| formula | symmetry | system | theory | result |
|---|---|---|---|---|
| CuZn2InSe4 | I-42m | (101) surface, ending in half a plane of Cu over Se, from the bulk band edges | r2SCAN meta-GGA | electron affinity 4.63 eV |
| beta-gallium oxide | - | hydrogen at an interstitial site next to a substitutional chlorine impurity at the oxygen site | HSE06 hybrid DFT | transition level above valence band (+2/0) 4.13 eV; transition level below conduction band (+2/0) 0.06 eV |